Compound	Symmetry	Functional	Hole conductivity effective mass (directional harmonic mean) [mₑ]
SrSiOSe₂	P2₁2₁2₁	r²SCAN	0.940
Ag₃AsO₃	R3c	r²SCAN	1.091